Computed values

Task: estimate the DD-r2SCANH with spin-orbit coupling result for CsYBeTe3 (Cmcm, #63).
Answer: excess of the least direct gap over the band gap by DD-r2SCANH 0.13 eV

Task: estimate the DD-r2SCANH result for LiHo3GeS7 (P63, #173) (remark: 4f levels left out).
Answer: excess of the least direct gap over the band gap by DD-r2SCANH 0.03 eV

Q: What does DD-r2SCANH with spin-orbit coupling give for AgAl3As2Se2 (P-4m2)?
A: The excess of the least direct gap over the band gap by DD-r2SCANH is 0.00 eV.

Task: estimate the DD-r2SCANH with spin-orbit coupling result for La3Al5O12 (Ia-3d, #230).
Answer: excess of the least direct gap over the band gap by DD-r2SCANH 0.00 eV